{"compound": "ligand-loss step on Al/Rh-terminated RhAl(110) (Rh(CH₃NC(CH₃)NCH₂)(CO)₂* → Rh(CO)₂* + CH₃NC(CH₃)NCH₂*)", "method": "rev-vdW-DF2", "TS Rh···N distance (bond cleavage) [angstrom]": 2.48, "imaginary frequency of the transition state (magnitude, rigid slab) [cm^-1]": 65, "net Bader charge on the adsorbate in the activated complex [e]": -1.94, "ZPE(TS) − ZPE(reactant state) [eV]": -0.02}
{"compound": "the reaction Rh(Me-amd)* → Rh* + Me-amd* on Si-terminated MnP-type RhSi(011) (axes b < a < c)", "system": "Me-amd: N,N'-dimethylacetamidinate", "method": "rev-vdW-DF2", "TS Rh···N distance (bond cleavage) [angstrom]": 3.16, "imaginary frequency of the transition state (magnitude, rigid slab) [cm^-1]": 71, "net Bader charge on the adsorbate in the activated complex [e]": -1.30, "ZPE(TS) − ZPE(reactant state) [eV]": -0.01}
{"compound": "dissociation RhO(Me-amd)* → RhO* + Me-amd* on the Rh(111) surface", "system": "Me-amd: N,N'-dimethylacetamidinate", "method": "rev-vdW-DF2", "TS Rh···N distance (bond cleavage) [angstrom]": 3.84, "imaginary frequency of the transition state (magnitude, rigid slab) [cm^-1]": 64, "net Bader charge on the adsorbate in the activated complex [e]": -0.79, "ZPE(TS) − ZPE(reactant state) [eV]": 0.01}